Calculated properties

Crystal & Symmetry & System & Method & Remark & Result \\
\hline
ordered Zn0.5Cd0.5Cl2 & P222_1, no. 17 & - & DD-RSH-CAM & - & theoretical band gap 6.88 eV \\
CuHg2AlTeS3 & P1, no. 1 & - & BEEF-vdW & - & formation energy -0.39 eV per atom \\
HfZrCrN3 & C2 & - & HSE06 & - & theoretical band gap 0.00 eV \\
Zr2SnSSe5 & P3m1, no. 156 & - & HSE06+D3(BJ) & - & volume 23.7 Å³ per atom \\
CuGeAsSe & R3m, no. 160 & - & PET-MAD-S 1.6 (machine-learned potential) & metallic, and in good metals electrons carry most of the heat; the lattice part leaves out scattering by electrons, so may be too high & lowest optical phonon at the zone centre (negative if imaginary) 57.45 cm⁻¹; mean lattice thermal conductivity at 300 K 11.49 W/(m K); lattice thermal conductivity across the c axis at 300 K 12.54 W/(m K); lattice thermal conductivity along the c axis at 300 K 9.398 W/(m K); mean lattice thermal conductivity at 300 K with a single isotope of each element 11.78 W/(m K) \\
Y2Si & Cmcm, no. 63 & - & PBEsol & doubtful & resistivity at 300 K 101.7 μΩ cm \\
β-GaS & P63/mmc & +1.5% uniaxial strain along [0001] & rev-vdW-DF2 & - & energy relative to the unstrained cell 0.289 meV/atom; uniaxial stress, positive in tension 0.447 GPa \\
InAl4P3Sb2 & R3m & - & PET-OMAD-S (machine-learned potential) & without LO-TO splitting & highest zone-center phonon frequency 422 cm⁻¹ \\